DFT results

[r2SCAN] PrErO₃ (space group No. 62): theoretical density = 8.06 g/cm3, energy above the convex hull of competing phases = 13 meV/atom
[r2SCAN+rVV10] ordered Mg₀.₅Cd₀.₅GeN₂ (space group No. 7): theoretical density = 5.69 g/cm3, energy above the convex hull of competing phases = 4 meV/atom, atomization energy per atom = 4.28 eV atom⁻¹
[r2SCAN] Pb₁₀Ir₆O₂₇ (space group No. 160): theoretical density = 10.56 g/cm3, energy above the convex hull of competing phases = 19 meV/atom, atomization energy per atom = 4.52 eV atom⁻¹, D(E_F) = 0.23 per eV per atom
[r2SCAN] KB4CN3 (space group P63/mmc): theoretical density = 1.88 g/cm3, atomization energy per atom = 6.27 eV atom⁻¹
[r2SCAN+rVV10] scheelite-type PbMoO₄: theoretical density = 6.90 g/cm3, energy above the convex hull of competing phases = -95 meV/atom, atomization energy per atom = 5.39 eV atom⁻¹ [expt.: density 6950 kg/m³ (scheelite, 298 K)]
[r2SCAN+rVV10] Ba₆Ti₄O₁₃(O₂) (space group No. 129): theoretical density = 5.99 g/cm3, energy above the convex hull of competing phases = 13 meV/atom, atomization energy per atom = 6.31 eV atom⁻¹
[r2SCAN+rVV10] Mg3As2 (space group C2/m): theoretical density = 3.42 g/cm3, atomization energy per atom = 3.06 eV atom⁻¹ [expt.: Mg3As2 (cubic, Ia-3): density 3.148 g/cm³ (298 K)]
[r2SCAN] LuZnGaO₄ (space group No. 10): theoretical density = 7.28 g/cm3, atomization energy per atom = 5.38 eV atom⁻¹
[r2SCAN+rVV10] Pb₂MgSe₃ (space group No. 164): theoretical density = 7.17 g/cm3, energy above the convex hull of competing phases = 43 meV/atom, atomization energy per atom = 3.58 eV atom⁻¹
[r2SCAN] DySe2 (space group P4/nmm): theoretical density = 7.81 g/cm3, energy above the convex hull of competing phases = 35 meV/atom, D(E_F) = 0.13 per eV per atom
[r2SCAN+U] MoO₃ (space group No. 176): theoretical density = 3.89 g/cm3, energy above the convex hull of competing phases = 48 meV/atom [expt.: MoO3 (Pnma): density 4.69 g/cm³ (298 K)]
[r2SCAN] Ca₂PbSnSi₂O₁₀ (space group No. 2): theoretical density = 5.11 g/cm3, energy above the convex hull of competing phases = 9 meV/atom, atomization energy per atom = 5.54 eV atom⁻¹
[PBEsol] Sr₃TeO₆ (space group No. 205): theoretical density = 5.31 g/cm3, energy above the convex hull of competing phases = 100 meV/atom
[r2SCAN+rVV10] La4ZnSb2 (space group I-42d): theoretical density = 6.52 g/cm3, energy above the convex hull of competing phases = 65 meV/atom, atomization energy per atom = 4.39 eV atom⁻¹, D(E_F) = 0.64 per eV per atom
[LDA] LuWN₃ (space group No. 15): theoretical density = 9.39 g/cm3, energy above the convex hull of competing phases = 73 meV/atom
[r2SCANh] Rb4La4HfOsTa6O28 (space group Cm): theoretical density = 6.92 g/cm3
[r2SCAN] LiCaCd(BF₄)F₄ (space group No. 119): theoretical density = 3.42 g/cm3, energy above the convex hull of competing phases = 70 meV/atom, atomization energy per atom = 4.67 eV atom⁻¹
[r2SCAN+U] NiSb₂O₄ (space group No. 135): theoretical density = 5.75 g/cm3, energy above the convex hull of competing phases = -28 meV/atom
[r2SCAN+rVV10] Bi₂SeS₂ (space group No. 62): theoretical density = 7.14 g/cm3, energy above the convex hull of competing phases = 4 meV/atom, atomization energy per atom = 3.23 eV atom⁻¹
[r2SCAN] Ag2AuAl (space group F-43m): theoretical density = 10.95 g/cm3, energy above the convex hull of competing phases = 84 meV/atom, atomization energy per atom = 3.32 eV atom⁻¹, D(E_F) = 0.25 per eV per atom
[r2SCAN] CaY₄W₂O₁₂ (space group No. 12): theoretical density = 6.22 g/cm3, energy above the convex hull of competing phases = 30 meV/atom, atomization energy per atom = 6.91 eV atom⁻¹
[r2SCAN] YAgSe₂ (space group No. 113): theoretical density = 5.98 g/cm3, energy above the convex hull of competing phases = -11 meV/atom, atomization energy per atom = 4.45 eV atom⁻¹ [expt.: YAgSe2 (orthorhombic, AgErSe2 type, P212121): density 5.79 g/cm³ (X-ray density)]
[r2SCAN] YAg3Si2O7 (space group P63/m): theoretical density = 5.36 g/cm3, energy above the convex hull of competing phases = 24 meV/atom, atomization energy per atom = 5.44 eV atom⁻¹
[r2SCAN+rVV10] CuNbSe₂ (space group No. 58): theoretical density = 7.04 g/cm3, energy above the convex hull of competing phases = 46 meV/atom, atomization energy per atom = 4.78 eV atom⁻¹